{"compound": "cubic Ni7CuSi16 (nickel copper silicide)", "space_group": "Fm-3m", "method": "r²SCAN", "magnetic moment per atom [Bohr magnetons per atom]": 0.0}